{"compound": "Sc2WCoOs4B2", "space_group": "P4/mbm", "method": "GGA-PBEsol", "shear modulus [GPa]": 146, "Young's modulus (Y) [GPa]": 374}